| Compound | Case | Theory | Remark | Outward kinetic energy left to the F once it has escaped (estimated after a recoil of 10.18 eV) [eV] |
|---|---|---|---|---|
| aminated monoclinic HfO2(001), with 3.8 bridging NH2 and 3.8 bridging OH per nm², then modified (added HF: 0.9 per nm²) | recoil ejection of F from the surface, kick along the outward normal to the F atom, which has 2 F-Hf bonds to the surface and lies 1.60 Å below the highest atom, 1.06 nm² cell at 0 K | r2SCAN molecular dynamics | not checked against measurements; the fragment may still share charge with the slab where its flight was stopped | 0.47 |